Simulation summary

| Compound | System | Theory | Remark | Result |
|---|---|---|---|---|
| Nb2InC MAX phase | - | r2SCAN + Boltzmann transport with electron-phonon scattering | this method missed its lab check | phonon-limited resistivity at 295 K (along a) 19.8 μΩ cm; phonon-limited resistivity at 295 K (along c) 39.3 μΩ cm; phonon-limited resistivity at 295 K (from the conductivity's mean over directions) 23.7 μΩ cm; electron mean free path at 295 K, as ρλ over the phonon-limited resistivity 6.10 nm |
| tetragonal P42/nmc phase of ZrO2 with Si on 3.12% of the cation sublattice and charge-uncompensated vacancies on 3.12% of the O sublattice | zero stress, one Zr31SiO62 special quasirandom structure (SQS) | r2SCAN+rVV10 | not checked against measurements | shortest edge of the pseudocubic cell 5.071 Å; middle edge of the pseudocubic cell 5.072 Å; longest edge of the pseudocubic cell 5.168 Å |
| initially clean GaN(10-10) with 1.0 adsorbed HF molecules per nm² | 0.99 nm^2 surface supercell | r2SCAN+rVV10 | - | mean Bader charge before the modification (surface Ga bonded to 1 F of the added atoms) 1.55 e; mean Bader charge after the modification (surface Ga bonded to 1 F of the added atoms) 1.81 e; mean length of the intact back bonds to N before the modification (surface Ga bonded to 1 F of the added atoms) 1.867 Å; mean length of the intact back bonds to N after the modification (surface Ga bonded to 1 F of the added atoms) 1.938 Å |
| underdense amorphous InGaZnO4 of density 5.24 g/cm³ | O vacancy (charge +1; the missing O was bonded to 2 Ga and 1 Zn; nearest metals Ga at 1.6 Å, Ga at 1.8 Å, Zn at 2.0 Å, Zn at 3.1 Å and Ga at 3.7 Å) | HSE | not checked against measurements; a learned potential made the glass | energy relative to the mean of the two neighbouring charge states (positive if this form is never stable) 0.77 eV |
| ReBr + Br⁺ + 2e⁻ channel in the electron ionization of gas-phase ReBr2 | - | r2SCAN-D4//ωB97X-D3(BJ) | not checked against measurements; a ground state's spin is unsure | thermochemical threshold energy at 0 K 15.97 eV |
| InP | Mn_In, -1 charge state with 5 unpaired e⁻ | HSE | - | distance from Mn to P (the 4 nearest P) 2.49 Å; stretching force constant between Mn and P (the 4 nearest P) 4.3 eV/Å² |
| amorphous Ga2O3 | Ga atom (bonded to 4 O; to 5 O without the defect; 2.11 Å from the defect) at an O vacancy holding one H (charge +1; as H on metal; the missing O was bonded to 3 Ga; nearest metals Ga at 1.7 Å, Ga at 1.9 Å, Ga at 2.1 Å, Ga at 3.3 Å and Ga at 3.4 Å) | r²SCAN | not checked against measurements; a learned potential made the glass; without the cell's charged background, about 0.2 eV higher per unit of positive charge; with the core hole its sign may differ | initial-state Ga 1s binding-energy shift (relative to its element's mean in the defect-free film) 0.43 eV; initial-state Ga 1s binding-energy shift (relative to the same atom without the defect) 0.21 eV |
| amorphous SiO2 with one OH group per six Si atoms (Si36O75H6 model) | reaction Si-OH + H2 → Si-H + H2O of one molecule with one Si-OH bond, at one typical 1.61 Å bond of the attacked SiO4 unit, leaving O attached to 1 H and 1 Si, its other bond at 127° to this one | r2SCAN+rVV10 | not checked against measurements; the glass is a bond-switching model | energy of the molecule beside the bond before it reacts (relative to the free gas and the empty glass) -0.12 eV |